Computed values

| Crystal | System | Functional | Remark | Harmonic wave number of the lowest-energy mode in the band [cm^-1] | ω_harm (highest mode of the band) [cm^-1] | Harmonic wavenumber ν̃ probed by a surface-normal electric field [cm^-1] | Harmonic wavenumber for an electric field parallel to the surface [cm^-1] |
|---|---|---|---|---|---|---|---|
| OH-terminated α-cristobalite SiO2(101) with 4.9 single Si-OH groups per nm² | band of the antisymmetric C-H stretch of CH3 bonded to O (2 modes per cell) at the reacting site after the step O-H* + Hf(MeCp)2Me(OMe) → O-Hf(MeCp)Me(OMe)* + MeCpH, simulation cell of 1.6 nm² | r2SCAN+rVV10 | such values missed their lab check in r2SCAN+rVV10; the product may have lower forms | 3058 | 3077 | 3058 | 3076 |